Computed values

Hf3ZrO [P1], neutral Zr-site vacancy (13-fold site), 30-atom cell, from the pure elements; GGA-PBEsol; formation energy E_f: 2.89 eV
CuMnGaS3 [P1], neutral Cu-on-Ga antisite, 36-atom cell, from the pure elements; SOGGA (remark: doubtful: it includes the strain energy of another functional's geometry); formation energy E_f: 1.34 eV
Ta8Zn [I4/mmm], neutral Ta-site vacancy (next to 12 Ta and 2 Zn), 27-atom cell, Zn-rich; HSE (remark: doubtful: it includes the strain energy of another functional's geometry); formation energy E_f: 3.36 eV
Ca3Pt7Zn2 [C2/m], neutral Pt-site vacancy (7-fold site), 36-atom cell, from the pure elements; r²SCAN; formation energy E_f: 2.03 eV
HfTiIr4Zn2 [P4/mmm], neutral Ti antisite on the Ir site, 32-atom cell, from the pure elements; r2SCAN+SOC (remark: doubtful: it includes the strain energy of another functional's geometry); formation energy E_f: 1.59 eV
Al2Si2O7 [P21/c], neutral Al vacancy, 44-atom cell, from the pure elements; r²SCAN; formation energy E_f: 13.37 eV
Cs2Cd2AsBi [P4mm], neutral Cs self-interstitial, 24-atom cell, from the pure elements; AM05 (remark: doubtful: it includes the strain energy of another functional's geometry); formation energy E_f: 1.63 eV
La2Pt5Zn5 [Pmmm], neutral Pt vacancy (next to 4 Pt and 4 Zn), 24-atom cell, from the pure elements; GGA-PBEsol; formation energy E_f: 1.86 eV
Sc5S7 [C2/m], neutral S-site vacancy (site 4 of 4), 36-atom cell, Sc-rich; GGA-PBEsol; formation energy E_f: 0.28 eV
Cd8S3Se5 [P3m1], neutral Cd-site vacancy (site 1 of 8), 48-atom cell, from the pure elements; GGA-PBEsol (remark: doubtful); formation energy E_f: 3.75 eV
In3NP2 [P3m1], neutral N-site vacancy (site 2 of 2), 36-atom cell, from the pure elements; vdW-DF (remark: doubtful: it includes the strain energy of another functional's geometry); formation energy E_f: 0.93 eV
LaScGe2O7 [C2], neutral O-site vacancy (site 2 of 4), 33-atom cell, from the pure elements; r²SCAN; formation energy E_f: 3.92 eV